r²SCAN+rVV10 with HSE06 band edges predicts that 1L-α-In2Se3 (octahedral In down) in contact with As(01-12) (remark: this method failed a lab check: a barrier's change between two contacts, against spectra) has an electron barrier of -0.321 eV and a hole barrier of 1.86 eV.
r²SCAN+rVV10 predicts that a film of cubic ScSe(100) on rock-salt HoAs(100) has a work of separation of 0.683 J/m², a shortest distance across of 2.80 Å and a contact potential of -0.960 eV.
r²SCAN+rVV10 with HSE06 band edges predicts that MoS2 on ZrNCl has an electron barrier from the lower sheet into the upper of 0.349 eV.
r²SCAN+rVV10 with HSE06 band edges predicts that a cubic Si(100)/rhombohedral KNdTe2(0001) junction, lattice match 3 (remark: 4f levels left out) has a valence offset (film less substrate) of 0.424 eV and a conduction offset (film less substrate) of -0.0496 eV.
HSE06 + SOC gives MgS0.5625Se0.4375/Cd0.5Mg0.5Se on InP(001) an electron barrier from the first layer into the second of -0.794 eV, a hole barrier from the first layer into the second of -0.692 eV, a calculated first layer's gap of 3.81 eV and a calculated second layer's gap of 2.33 eV.
r²SCAN+rVV10 with HSE06 band edges predicts that a fcc Ag(100)/orthorhombic Na2PtO2(011) stack, lattice match 4 (remark: this method failed a lab check: a barrier's change between two metals on one substrate) has an electron barrier of 2.31 eV and a hole barrier of 0.877 eV.
HSE gives zinc-blende indium phosphide a complexity factor of the holes in HSE06 of 2.1, a hole mass in HSE06, in the lightest direction of 0.54 mₑ, a hole mass in HSE06, in the heaviest direction of 0.54 mₑ, a least vertical distance from the holes' band to the next, near its edge, in HSE06 of 0.00 eV, an assured complexity factor of the holes in HSE06 of 2.1 and an assured density-of-states mass of the holes in HSE06 of 0.88 mₑ.
r²SCAN+rVV10 with HSE06 band edges predicts that a cubic GaP(110)/orthorhombic BaTiO3(100) junction, lattice match 2 has a valence offset (film less substrate) of 2.88 eV and a conduction offset (film less substrate) of 1.58 eV.
r²SCAN+rVV10 gives a film of tetragonal MnAl(201) on orthorhombic BaSiN2(010) a shortest distance across of 2.08 Å and an interface dipole of 4.33 eV.
r²SCAN predicts that the In/InP(001) contact has an interface energy of 0.388 J/m².
r²SCAN+rVV10 predicts that a film of hexagonal Ti(10-10) on orthorhombic Co2Si(001) has a work of separation of 5.00 J/m², a shortest distance across of 2.25 Å and a contact potential of -0.721 eV.
r²SCAN+rVV10 with HSE06 band edges gives Pt(111) on top of La2SiO5(100) an electron barrier of 3.55 eV.
r²SCAN predicts that ZrRhGe in Pnma, #62 has a shear modulus of 87 GPa and a Young's modulus of 224 GPa.
r²SCAN predicts that Ti2NbB4 in Imm2, #44 has a bulk modulus of 251 GPa.
r²SCAN+rVV10 predicts that a film of fcc Pd(100) on 1:2 ordered perovskite Ba3MgNb2O9(01-11) has a shortest distance across of 2.14 Å and an interface dipole of 0.680 eV.
r²SCAN+rVV10 predicts that P63/mmc Tc(0001) on C2/c Al2Ge2O7(11-1) (remark: this method failed a lab check: work of separation) has a work of separation of 1.13 J/m².